Crystal & Symmetry & Case & Theory & Remark & Result \\
\hline
surface-hydroxylated m-HfO$_2$(-111) (2.3 OH_t and 2.3 OH_br per nm²) & - & C atom (in C5H7O2; bonded to O and 2 C; one of 2 alike) of reacted acetylacetone (enol) (split into C5H7O2 (on Hf) and H (on O)), coverage 0.76 per nm² & r2SCAN ΔSCF on r2SCAN+rVV10 geometries & not checked against measurements; other products may be lower & initial-state part of the C 1s shift (relative to C bonded to O and 2 C in gaseous Hacac, 1.31, 1.38 and 1.49 Å from its heavy neighbours) 0.73 eV \\
reaction GaS⁺(g) → Ga⁺(g) + S(g) & - & - & ωB97M-V//ωB97X-D3(BJ) & not checked against measurements & dissociation energy D_0 0.58 eV \\
*Al(CH$_3$)ClF → *Al(CH$_3$)Cl + *F on the Al/Rh-terminated RhAl(110) facet & - & - & rev-vdW-DF2 & this method puts whole depositions too far uphill & ΔE of reaction with adsorbates at infinite separation 0.70 eV \\
gas-phase reaction Si2Cl6 → SiCl2SiCl3 + Cl & - & - & CCSD(T)//PBE0-D3(BJ) & not checked against measurements & reaction enthalpy at 298 K 444.2 kJ/mol \\
isolated Ar⁰–K⁰ atom pair & - & lowest electronic state found, relative to the separate atoms & scalar-relativistic LDA & not checked against measurements & energy relative to the separated atoms at R = 2.8 Å 0.097 eV; energy relative to the separated atoms at R = 3 Å 0.024 eV; energy relative to the separated atoms at R = 3.25 Å -0.012 eV; energy relative to the separated atoms at R = 3.5 Å -0.025 eV \\
alpha-Al2O3 & R-3c & C on Al's site next to a vacancy of Al, charge -1, spin 1/2, about C1 symmetry, nucleus: Al with 6 O at 1.83 to 1.98 Å, 1.93 Å from the atom with the most spin & PBEsol on HSE06 geometries & - & ²⁷Al nuclear quadrupole coupling constant (NQCC) 7.57 MHz; spin density integrated over the atom's Voronoi cell -0.003 electrons \\
an isolated pair of neutral Kr and Nb atoms & - & lowest electronic state found, relative to the separate atoms & scalar-relativistic PBE0 & not checked against measurements & energy relative to the separated atoms at R = 0.7 Å 721.6 eV; energy relative to the separated atoms at R = 0.8 Å 455.0 eV; energy relative to the separated atoms at R = 0.9 Å 296.1 eV; energy relative to the separated atoms at R = 1 Å 195.6 eV; energy relative to the separated atoms at R = 1.1 Å 130.7 eV; energy relative to the separated atoms at R = 1.2 Å 88.20 eV \\
reaction CH2N* → CH2* + N* on Si-terminated ZrSi2(021) (axes c < a < b) & - & - & r2SCAN+rVV10//rev-vdW-DF2 & the same calculation in rev-vdW-DF2 missed its lab check & intrinsic activation energy of the surface step, from the adsorbed reactant 0.83 eV \\
AlCl3 adsorbed on zinc-blende ZnS(110), with one H2S for each top Zn, a third of them split into SH and H & - & coverage 0.82 per nm², intact & HSE06-D3//r2SCAN+rVV10 & not checked against measurements; counts from the monomer, though the vapour can be largely dimers & adsorption energy, defined as E(adsorbate/surface) − E(surface) − E(free adsorbate) -1.78 eV \\
low-density amorphous structure of InGaZnO$_4$ at 4.75 grams per cubic centimetre & - & O atom (bonded to 1 Ga and 2 Zn; 2.95 Å from the defect) at an O vacancy holding two H (charge 0; as two H on metals; the missing O was bonded to 1 In and 3 Zn; nearest metals Zn at 1.9 Å, In at 2.0 Å, Zn at 2.1 Å, Zn at 2.9 Å and Zn at 3.1 Å) & HSE06 on r2SCAN geometries & such values missed their lab check; a learned potential made the glass & ¹⁷O quadrupole coupling constant (C_Q) 4.28 MHz \\
wurtzite ZnO with Mg on 8.33% of the cation sites & - & stress-free, one quasi-random Zn44Mg4O48 cell, uniform polarization reversal through the layered hexagonal structure & r2SCAN+rVV10 & - & transition-state cell volume normalized per cation site 22.36 Å^3; axial ratio c/a of the saddle-point configuration 1.294; theoretical band gap (at the transition state) 1.54 eV \\
gaseous Si(tBu)Cl3 & - & name: (tert-butyl)trichlorosilane & binary-encounter-Bethe (BEB) theory on Hartree-Fock orbitals with an ωB97M-V threshold & not checked against measurements & total electron-impact ionization cross section at the peak 21.6 Å²; electron energy at the peak of the ionisation cross section 74 eV \\
heavily doped InGaZnO$_4$ (R3m) in which 1.4×10²¹ titanium atoms per cm³ replace 11.1% of the gallium atoms & - & crystal with Ga and Zn in separate layers, periodic array of neutral dopants, at the undoped r2SCAN lattice, no spin-orbit coupling & LAK on r2SCAN geometries & not checked against measurements & doping-induced valence band edge shift (aligned at the host cores) -0.074 eV; spectral weight retained by the valence band edge 97 %; Ti character of the VBM 0.4 %; conduction-band shift ΔE$_c$ relative to the undoped crystal, aligned at the host cores 0.081 eV; retained spectral weight at the conduction band minimum (CBM) 97 %; fraction of the conduction band edge state on titanium 0.8 % \\
gaseous CF3CFCl & - & - & ωB97M-V//ωB97X-D3(BJ) & not checked against measurements & electron affinity (adiabatic) 2.10 eV \\
7 at.% F-doped silica glass (SiOF) modeled as Si$_{36}$F$_8$O$_{68}$ & - & reaction Si-F + HF → Si-F + HF of one molecule with one Si-F bond, at one 1.59 Å bond picked as typical, with the attacked Si bonded to 1 F and 3 O, and the leaving F to 1 Si & r2SCAN+rVV10 & the glass is a bond-switching model; an exchange, so it measures only a rearrangement of the glass & zero-point energy correction to the energy of reaction (from the gas-phase molecule and the empty glass, with the by-product released as free gas) 0.00 eV \\
cubic scandia & Ia-3, No. 206 & scandium-site tin, on the 8a site with 6 O neighbours at a mean 2.12 Å & hybrid DFT (HSE06) & this method missed its lab check & highest thermodynamically stable charge state 1 e; lowest thermodynamically stable charge state -1 e \\